Calculations on SrS3O10 (space group P21/c) with DFT-r2SCAN yield an energy separation ΔE to the next valence band of 0.00 eV. With r2SCAN+U, we obtain for Mo2 N1 O5 Sr2 (space group Pmmm, no. 47) a mean atomic volume of 12.8 Å3/atom. Calculations on Ru2 Y3 Zn4 (space group C2/m, no. 12) with DFT-r2SCAN yield a bulk elastic modulus of 88 GPa. Calculations on Ba2 Cu2 In1 O7 Y1 (space group P4/mmm, no. 123) with DFT-r2SCAN yield a valence-band separation E_v1 − E_v2 within the VBM spin channel of 0.00 eV.